potassium hexafluoroniobate(V) (P4<sub>2</sub>/mcm, no. 132), (102) facet, F-terminated, with F and F beneath
functional: DFT (r2SCAN)
Δz of surface F (positive away from the slab center): 0.00 Å

Ba5Ir2O10 (C2221), (110) surface, ending in half a plane of Ba4O2 over O
functional: DFT (r2SCAN)
Δz of surface O (positive away from the slab center): 0.05 Å